- MgLa2Zn4In3 (C222), indium-site cadmium (4-fold site), substitution level 1/9: r2SCAN+SOC average DOS within approximately ±0.4 eV of the Fermi level 0.398 states/eV per atom
- Fe3Co4Pd3 (P3m1), palladium-site copper (site 3 of 3), 11.1% Cu doping: BEEF-vdW average DOS within approximately ±0.4 eV of the Fermi level 1.044 states/eV per atom, spin polarization near E_F -67.72 %, highest spin magnetic moment among all atomic sites 2.679 Bohr magnetons
- α′-Ag3In, silver-site niobium, substitution level 1/24: r²SCAN average DOS within approximately ±0.4 eV of the Fermi level 0.312 states/eV per atom
- WMoRhAl5 (P4/mmm), aluminum-site silicon (next to 6 Al, 2 Mo, 2 Rh and 2 W), substitution level 1/20: optB86b-vdW average DOS within approximately ±0.4 eV of the Fermi level 0.669 states/eV per atom
- Ag5Cu2 (I4/mmm), silver-site lithium (site 3 of 3), substitution level 1/25: PBEsol average DOS within approximately ±0.4 eV of the Fermi level 0.277 states/eV per atom
- Cr4SnSe8 (R-3m): LDA average DOS within approximately ±0.4 eV of the Fermi level 0.509 states/eV per atom, spin polarization near E_F 81.17 %, highest spin magnetic moment among all atomic sites 3.142 Bohr magnetons
- NbRh2Al (P4/mmm): TASK average DOS within approximately ±0.4 eV of the Fermi level 0.489 states/eV per atom
- Ce2CoNiN (P4/mmm): PBEsol average DOS within approximately ±0.4 eV of the Fermi level 2.704 states/eV per atom, spin polarization near E_F 11.49 %, highest spin magnetic moment among all atomic sites 0.582 Bohr magnetons
- CsCl-type CoAl, aluminum-site iridium, substitution level 1/16: r²SCAN average DOS within approximately ±0.4 eV of the Fermi level 0.598 states/eV per atom
- Cu2Al3 (P-3m1), aluminum-site germanium (6-fold site), substitution level 1/18: LDA average DOS within approximately ±0.4 eV of the Fermi level 0.285 states/eV per atom
- HfMnCu4Ga2 (P4/mmm): GAM average DOS within approximately ±0.4 eV of the Fermi level 0.300 states/eV per atom, spin polarization near E_F 5.49 %, highest spin magnetic moment among all atomic sites 3.898 Bohr magnetons
- V2TiMoS8 (Pmm2): rMS-RPBEl average DOS within approximately ±0.4 eV of the Fermi level 0.390 states/eV per atom, spin polarization near E_F 22.42 %, highest spin magnetic moment among all atomic sites 0.899 Bohr magnetons
- 1T-NbS2 (P-3m1), Pd substituting for Nb, 1 in 9: HSE06+D3(BJ) average DOS within approximately ±0.4 eV of the Fermi level 0.348 states/eV per atom
- V4SO7 (Imm2), short dopant–dopant distance: PBEsol average DOS within approximately ±0.4 eV of the Fermi level 0.502 states/eV per atom, spin polarization near E_F 54.55 %, net spin magnetic moment per cell 5.957 Bohr magnetons, highest spin magnetic moment among all atomic sites 1.255 Bohr magnetons, pair association energy (negative favors association) -0.306 eV
- SrRhGeSi2 (I4mm), silicon-site arsenic, substitution level 1/10: HSE06 average DOS within approximately ±0.4 eV of the Fermi level 0.287 states/eV per atom
- CaIn3 (P6_3/mmc), neutral boron interstitial, 24-atom supercell: MS0 average DOS within approximately ±0.4 eV of the Fermi level 0.453 states/eV per atom